DFT results

As measured, SrHfO3 (cubic perovskite, Pm-3m) has a band gap of 6.1 eV. According to WC, strontium hafnate (SrHfO<sub>3</sub>) (space group Imma) has a theoretical energy band gap of 3.9 eV.
At the MACE-MPA-0 (machine-learned potential) level, neutral phosphorus on the gallium site (next to 1 As and 3 P) in CuPt-ordered Ga<sub>2</sub>PAs (pure-element reservoirs, 28-atom supercell) shows a formation energy of 2.1 eV.
At the SCAN level, a tin-for-aluminum substitution in wurtzite aluminum phosphide (space group P6<sub>3</sub>mc) (substituted fraction x = 1/18) (remark: doubtful: it includes the strain energy of another functional's geometry) shows a substitution energy E<sub>sub</sub> of 2.5 eV.
According to LDA, zinc thiogallate (ZnGa<sub>2</sub>S<sub>4</sub>) (space group R-3m) has a theoretical energy band gap of 0.7 eV.
At the PBE0@PBE level, the (110) facet of Na<sub>3</sub>Cl<sub>2</sub>Br (space group I4/mmm) (film thickness 11.4 Å) shows a theoretical energy band gap of 6.7 eV.
At the PBE+D3(BJ) level, a freestanding sheet of SO<sub>6</sub>I<sub>2</sub> (space group C2/c) (2 monolayers) shows an E<sub>vac</sub> − E<sub>CBM</sub> of 5.3 eV.
According to HSE06@PBE, a sheet of SnBaF4 (space group P4/nmm) (2-layer stack) has a theoretical energy band gap of 4.3 eV.
According to PBEsol, the (001) surface of GeSiO4 (space group P21/c) (4.7 Å film) has an E<sub>vac</sub> − E<sub>CBM</sub> of 4.3 eV.